We ran revPBE on zinc-blende Si₀.₅Ge₀.₅ (F4̄3m) (+3.38% shear deformation between [110] and [001]) and found that its computed smallest direct gap is 1.078 eV. We ran rev-vdW-DF2 on PbSnO₂ (P4mm) and found that its elastic constant C33 is 28.96 GPa, its elastic constant C44 is 23.11 GPa and its Poisson's ratio (Hill average) is 0.269. When a sheet of ZrPtS4 (+1% uniaxial strain in its plane, at right angles to a shortest lattice vector) is calculated with HSE06@PBE, the ionization energy is 6.4 eV. We ran WC on Ti2SiO2 (I-4m2) and found that its computed band gap is 0.0 eV. When CuPt-ordered In₀.₅Ga₀.₅P (R3m) (+3% isotropic strain within the (0001) plane) is calculated with GLLB-SC, the hole mass (harmonic mean over directions) is 0.403 m_e. We ran r2SCAN+D3(BJ) on ordered In₀.₇₅Al₀.₂₅Sb (Pmm2) and found that its bulk modulus is 49 GPa. We ran DFT-PBEsol on FeSi-type cobalt monogermanide and found that its volume is 12 Å³ per atom. We ran SCAN on KBiHf₂O₆ (Pmm2) (uniaxial strain ∥ [010]: +1.5%) and found that its volume is 14 Å³ per atom. We ran PBE0@PBE on ordered KCl₀.₅Br₀.₅ (R3̄m) and found that its computed smallest direct gap is 6.616 eV. When Pb₂HfZrO₆ (Fm3̄m) is calculated with DFT-r2SCAN (remark: doubtful), the hole mass (harmonic mean over directions) is 0.771 m_e. We ran PET-MAD-S 1.6 (machine-learned potential) on a two-dimensional structure of hafnium disulfide (HfS₂) and found that its mean in-plane Young's modulus of the sheet is 72.07 N/m. We ran GFN1-xTB (tight binding) on In₆P₅As (Cm) (uniaxial strain ∥ [001]: -2%) and found that its volume is 27 Å³ per atom.